Simulation summary

We ran r2SCAN+rVV10 on C2KLi2NaO6 in P-3 and found that its magnetic moment is 0.00 μB/atom.
We ran r2SCAN+rVV10 on BiTh in Fm-3m and found that its volume is 33.7 Å³/atom.
When LuNi2Zr3 in Cmmm is calculated with r²SCAN, the density is 8.23 g/cm³, the energy above competing phases is 66 meV/atom, the cohesive energy is 5.38 eV/atom and the states at Fermi level is 0.91 per eV per atom.
When LiN6Na in C2/m is calculated with r2SCAN+rVV10, the magnetic moment is 0.00 μB/atom.
When Hg5Ti3Zr in I4mm is calculated with r2SCAN+rVV10 (remark: the magnetic order is undecided), the largest atomic moment is 1.01 μB, the magnetisation is 0.00 T, the size of the spin polarisation at Fermi level is 0.0 % and the lead of parallel spins over the best other order is -6 meV per magnetic atom.
When CsPd5SbS2 in P4/mmm is calculated with GGA-PBEsol, the lowest plasma frequency of any direction is 0.81 eV, the highest plasma frequency of any direction is 4.17 eV, the root-mean-square Fermi velocity is 4.94 10⁵ m/s, the resistivity times mean free path is 21.4 10⁻¹⁶ Ω m², the resistivity times mean free path, along the best axis is 14.6 10⁻¹⁶ Ω m² and the resistivity times mean free path, along the worst axis is 285.5 10⁻¹⁶ Ω m².
When Ag2Br4Pb in I4/mmm is calculated with r²SCAN, the static dielectric constant is 24.3.
We ran r2SCAN+rVV10 on AgNaSe in Pnma and found that its electron effective mass is 0.12 m_e.
When GaGeSiAs in R3m is calculated with HSE, the calculated band gap is 1.32 eV.
When Ca3Lu2Ni2 in Cmmm is calculated with r²SCAN, the formation energy is -0.21 eV/atom.
When SrCu2 in I41/amd is calculated with PBEsol with the coupling to phonons, the Sommerfeld coefficient γ is 3.65 mJ/(mol K²).
When KNaSe3 in Cmc21 is calculated with GGA-PBE, the formation energy is -0.72 eV/atom.